Computed values

Task: estimate the MGGAC result for HfS4Sr2 [Pbam].
Answer: theoretical band gap 2.17 eV

Q: What does HSE06 give for AlO4V [Fd-3m]?
A: The lowest zone-center optical phonon frequency (negative if imaginary) is 153.6 1/cm.

Task: estimate the SevenNet-l3i5 (machine-learned potential) result for CoGaHfMg [F-43m].
Answer: cell volume per atom 16.2 A^3/atom

Q: What does SevenNet-0 (machine-learned potential) give for LaIr2B2N [I4/mmm] (+0.8% uniaxial strain along [001])?
A: The ΔE vs. the undeformed cell is 0.491 meV/atom and the stress along the uniaxial loading direction (positive for tension) is 1.509 GPa.

Task: estimate the r2SCAN result for CHfN2Ti6Zr2 [Cm].
Answer: formation enthalpy -0.93 eV/atom

Task: estimate the PBEsol result for MoTa5Ti2 [I4/mmm].
Answer: C33 257.8 GPa, C44 55.84 GPa, Poisson's ratio (Voigt–Reuss–Hill average) 0.367, vL (polycrystal) 4.427 km s⁻¹, S-wave velocity of the polycrystalline material 2.026 km s⁻¹ and Debye temperature derived from elastic moduli 264.7 K

Q: What does PBEsol give for CdPb2S3 [Cmcm]?
A: The me* is 0.90 mₑ.

Q: What does PBEsol give for BaLaSi2Zn2 [P-3m1] ((0001)-plane biaxial strain: +1%)?
A: The density of states N(E) averaged over approximately EF ± 0.2 eV is 0.633 states/eV per atom, the ΔE vs. the undeformed cell is 2.103 meV/atom and the average in-plane normal stress (+ tensile, − compressive) is 1.391 GPa.

Q: What does MS1 give for ordered Cd0.5Zn0.5Te [R3m] ([1-100]–[0001] shear strain: +4.5%)?
A: The ΔE vs. the undeformed cell is 2.953 meV/atom and the τ is 0.738 GPa.

Task: estimate the r2SCAN result for MoNbTaW [I4/mmm] ((001)-plane biaxial strain: -0.5%) (remark: without LO-TO splitting).
Answer: highest optical phonon frequency at Γ 251 1/cm

Task: estimate the PET-OMat-S (machine-learned potential) result for In2NiPd [P4/mmm] (cell parameters taken from Mg2PdNi).
Answer: lowest zone-center optical phonon frequency (negative if imaginary) 87.28 1/cm

Q: What does HSE06 give for AgTlGeCl6 [P312]?
A: The C13 is 9.70 GPa, the C33 is 15.26 GPa, the C44 is 5.48 GPa, the Poisson's ratio (Voigt–Reuss–Hill average) is 0.367, the vL (polycrystal) is 2.397 km s⁻¹ and the S-wave velocity of the polycrystalline material is 1.098 km s⁻¹.

Task: estimate the SevenNet-0+D3(BJ) (machine-learned potential) result for SrSiO3 [P212121].
Answer: G_VRH 32.64 GPa, E_Hill 82.22 GPa, Poisson's ratio (Voigt–Reuss–Hill average) 0.259, vL (polycrystal) 5.143 km s⁻¹, S-wave velocity of the polycrystalline material 2.931 km s⁻¹ and Debye temperature derived from elastic moduli 399.5 K

Q: What does PBEsol give for In3GaP3As [Amm2] (+2% biaxial strain in the (001) plane) (remark: without LO-TO splitting)?
A: The highest optical phonon frequency at Γ is 323 1/cm.

Q: What does HSE06 give for In2Mg6O [P4/mmm] (remark: without LO-TO splitting)?
A: The highest optical phonon frequency at Γ is 358 1/cm.

Task: estimate the PET-OMat-S (machine-learned potential) result for RhTaZn2 [P4mm].
Answer: formation enthalpy -0.24 eV/atom